Simulation summary

r2SCAN+U predicts that post-perovskite NiNaF3 has a rigidity modulus of 35.5 GPa, a Young's modulus E of 92.3 GPa, a Poisson's ratio ν of 0.30, a mass per unit volume of 4.18 g/cm^3, a B of 75.6 GPa and a universal elastic anisotropy index of 0.73.
r2SCAN meta-GGA gives CdPbSrO2Br2 [Cm, no. 8] a rigidity modulus of 18.3 GPa, a Young's modulus E of 47.7 GPa, a Poisson's ratio ν of 0.30, a mass per unit volume of 6.11 g/cm^3, a B of 38.6 GPa and a universal elastic anisotropy index of 0.33.
r2SCAN meta-GGA gives PdLaGe2Si [I4mm, no. 107] a rigidity modulus of 46.1 GPa, a Young's modulus E of 120 GPa, a Poisson's ratio ν of 0.30, a mass per unit volume of 7.10 g/cm^3, a B of 102 GPa and a universal elastic anisotropy index of 0.14.
r2SCAN meta-GGA gives intermetallic La10Sn3Bi3 [P-62m, no. 189] a rigidity modulus of 27.6 GPa, a Young's modulus E of 69.7 GPa, a Poisson's ratio ν of 0.26, a mass per unit volume of 7.08 g/cm^3, a B of 48.2 GPa and a universal elastic anisotropy index of 0.07.
r2SCAN+rVV10 gives SnHgAg2Se2S2 [C2, no. 5] a rigidity modulus of 12.1 GPa, a Young's modulus E of 33.0 GPa, a Poisson's ratio ν of 0.37, a mass per unit volume of 6.11 g/cm^3, a B of 41.6 GPa and a universal elastic anisotropy index of 1.3.
r2SCAN meta-GGA gives CaIrAl4 [Pmma] a rigidity modulus of 57.5 GPa, a Young's modulus E of 142 GPa, a Poisson's ratio ν of 0.23, a mass per unit volume of 5.06 g/cm^3, a B of 87.6 GPa and a universal elastic anisotropy index of 0.39.
r2SCAN meta-GGA predicts that ZnBeS2 [I-42d] has a rigidity modulus of 50.1 GPa, a Young's modulus E of 126 GPa, a Poisson's ratio ν of 0.26, a mass per unit volume of 3.42 g/cm^3, a B of 87.5 GPa and a universal elastic anisotropy index of 0.58.
r2SCAN+rVV10 gives ScCu2Bi2O4Se2 [I4/mmm, no. 139] a rigidity modulus of 44.8 GPa, a Young's modulus E of 114 GPa, a Poisson's ratio ν of 0.27, a mass per unit volume of 7.75 g/cm^3, a B of 76.6 GPa and a universal elastic anisotropy index of 0.86.
r2SCAN meta-GGA predicts that Ba3SnRuO7 [I4mm] has a rigidity modulus of 65.9 GPa, a Young's modulus E of 169 GPa, a Poisson's ratio ν of 0.28, a mass per unit volume of 6.90 g/cm^3, a B of 128 GPa and a universal elastic anisotropy index of 0.17.
r2SCAN meta-GGA predicts that CaYGe2 (calcium yttrium germanide) [Amm2, no. 38] has a rigidity modulus of 49.7 GPa, a Young's modulus E of 120 GPa, a Poisson's ratio ν of 0.21, a mass per unit volume of 4.86 g/cm^3, a B of 68.0 GPa and a universal elastic anisotropy index of 0.27.
r2SCAN meta-GGA predicts that MoPdPt [Imm2] has a rigidity modulus of 125 GPa, a Young's modulus E of 325 GPa, a Poisson's ratio ν of 0.30, a mass per unit volume of 14.7 g/cm^3, a B of 268 GPa and a universal elastic anisotropy index of 0.61.
r2SCAN meta-GGA gives intermetallic Ag8Al [I4/mmm, no. 139] a rigidity modulus of 30.1 GPa, a Young's modulus E of 82.5 GPa, a Poisson's ratio ν of 0.37, a mass per unit volume of 9.65 g/cm^3, a B of 106 GPa and a universal elastic anisotropy index of 1.8.